According to r2SCAN, the (31-1) surface of Ta2V2C3 in C2/m (ending in V over Ta2C3) has a tensile surface stress averaged over directions of 3.6 N/m.